r²SCAN+D4 gives a 2D sheet of BiSbSe3 (Pmn21) (2L) an ionization energy of 5.4 eV.
PET-OMat-S (machine-learned potential) predicts that HfCuGa (P-62m) has a volume of 16 Å³/atom.
mBEEF predicts that boron-site palladium (PdB) in low-pressure magnesium boron nitride (sublattice concentration 1/8) has a net spin moment of the cell of 1 μB and a largest spin moment on one atom of 0.627 μB.
r2SCAN predicts that Bi substituting for Te (site 6 of 7) in Mo3VSeTe7 (P3m1) (1 in 21) has a net spin moment of the cell of 4 μB and a largest spin moment on one atom of 1.531 μB.
r²SCAN+rVV10 gives a neutral selenium monovacancy (VSe) in MgCd2ZnSe4 (P-42m) (32-atom cell, chemical potentials of the pure elements) (remark: doubtful: it includes the strain energy of another functional's geometry) a formation energy of 3.2 eV.
PBEsol predicts that NiAlGe(110) surface (F-43m) (slab thickness = 5.9 Å) has a surface energy of 1.5 J/m2.
PBEsol gives AgZn4(110) surface (C2/m) (slab thickness = 10.5 Å) a work function of 4.4 eV.
r2SCAN gives NaRuPb2O6(001) surface (P21/c) (slab thickness = 4.0 Å) a largest spin moment on one atom of 0.490 μB.
PBEsol gives W5Ag2(100) surface (C2/m) (slab thickness = 9.2 Å) a surface energy of 1.7 J/m2.
PET-OMat-S (machine-learned potential) predicts that Ti4Pd4Au3 (I4/mmm) has a bulk modulus of 153 GPa.
PBEsol+D3(BJ) predicts that aluminum-site lead (PbAl) (next to 9 Al and 3 Ga) in Ag3Ga2Al6 (R-3m) (sublattice concentration 1/24) (remark: doubtful) has a density of states within about 0.4 eV of the Fermi level of 0.338 states/eV per atom.
PBEsol predicts that a (001)-oriented surface of iron disilicide (FeSi2) (P4/mmm) (slab thickness = 20.4 Å) has a surface energy of 2.3 J/m2.
r2SCAN predicts that RuZn3(100) surface (I4/mmm) (slab thickness = 7.4 Å) has a calculated band gap of 0.0 eV.
HSE06 gives Y4ScAu5(110) surface (P4/mmm) (slab thickness = 9.9 Å) (remark: doubtful: it includes the strain energy of another functional's geometry) a surface energy of 1.1 J/m2.
MACE-MPA-0 (machine-learned potential) gives Mo3Co3Al2 (R32) a bulk modulus of 210 GPa.
HSEsol predicts that the (110) surface of Pt5Cu (C2/m) (8.0 Å film) has a work function of 5.4 eV.
LDA gives arsenic-site bismuth (BiAs) in Sc4AsSb3 (Cmmm) (sublattice concentration 1/4) (remark: doubtful: it includes the strain energy of another functional's geometry) a substitution energy of 1.2 eV.
optB88-vdW predicts that Sc2Ni3Zn(10-10) surface (P63/mmc) (slab thickness = 12.9 Å) (remark: doubtful: it includes the strain energy of another functional's geometry) has a surface energy of 2.1 J/m2.
B3PW91 gives pyrite-type palladium pernitride (remark: doubtful) a calculated widest gap near the Fermi level of 0.651 eV and a calculated gap between filled and empty levels of 0.651 eV.
HSE06 gives CdZnS2(110) surface (Pmn21) (slab thickness = 6.8 Å) a mean distance to the nearest neighbour of 2.323 Å, a distance between the film's outermost nuclei of 5.100 Å and a shortest distance between two atoms of 2.224 Å.
PET-OMat-S (machine-learned potential) gives IrCo4Pt(10-10) surface (P-3m1) (slab thickness = 11.3 Å) a surface energy of 2.2 J/m2.
PET-OMat-S (machine-learned potential) gives a neutral Rh vacancy in RhPd2Cu9 (P4/mmm) (48-atom cell, from the pure elements) a formation energy of 1.0 eV.
HSE06 gives germanium-site bismuth (BiGe) in wurtzstannite Cu2HgGeS4 (sublattice concentration 1/4) (remark: doubtful: it includes the strain energy of another functional's geometry) a substitution energy of 2.0 eV.
HSE06 predicts that Sc2S3 (Fddd) has a lattice constant a of 7.417 Å, a lattice constant b of 10.41 Å, a lattice constant c of 22.09 Å, a density of 2.898 g/cm³, a mean distance to the nearest neighbour of 2.554 Å and a shortest distance between two atoms of 2.551 Å. Experimentally, Sc2S3 (Fddd) has a density of 2.96 g/cm³ (orthorhombic, powder, x-ray diffraction).